First-principles data

According to r2SCAN+rVV10, the reaction SiH2Cl2(g) → SiHCl2* + H* (dissociative adsorption) at the two atoms of one dimer (bare Si and bare Si) on clean Si(001)-2×1 at an in-plane strain of +1.5% (2.44 nm² cell) has a d(Si–Si) at the TS (bond formed) of 2.88 Å, a d(H–Si) at the TS (bond formed) of 1.67 Å, a d(Si–H) at the TS (bond cleaved) of 1.62 Å and a lower bound on ν‡ (imaginary mode, absolute value) of 84 cm⁻¹.